DFT results

triclinic C13H12N2O (space group P-1, triclinic) by r²SCAN+rVV10 => energy above hull 161 meV/atom, cohesive energy 5.13 eV/atom, density 1.43 g/cm³